| formula | symmetry | functional | formation energy [eV per atom] |
|---|---|---|---|
| TlInS₂ | I4cm, No. 108 | r²SCAN | -0.7 |
| LiSc₂HfO₂N₂ | R-3m, No. 166 | r²SCAN+rVV10 | -2.7 |
| GaAlTeO6 | P-421m | HSE | -1.9 |
| Na₂MgGa₃F₁₂ | P-1, No. 2 | r²SCAN | -2.9 |
| TiNb₃O | P4/nmm, No. 129 | GGA-PBEsol | -0.9 |
| La₄Y₂O₉ | C2/m, No. 12 | r²SCAN | -3.7 |
| TaNb2VIr4Ge4 | Pmm2 | r²SCAN | -0.7 |
| LiMoOCl₂F₃ | C2/m, No. 12 | rev-vdW-DF2 | -2.1 |
| La₂Ir₃Al | R-3m, No. 166 | r²SCAN | -0.9 |
| ordered Mg₀.₁₂₅Zn₀.₈₇₅Te | F-43m, No. 216 | r²SCAN+rVV10 | -0.6 |
| LiBiSe2 | Fd-3m | r²SCAN+rVV10 | -0.8 |
| KNbS₂ | P6₃/mmc, No. 194 | r²SCANh | -1.4 |
| L12 Fe₃Ge | - | revTPSS | -0.2 |
| Sc6N5 | C2/m | r²SCAN | -2.0 |
| GdFeO3-type YTiO₃ | - | r²SCAN+U | -3.6 |
| Nb₅TcNi₂B₆ | Cm, No. 8 | GGA-PBEsol | -0.7 |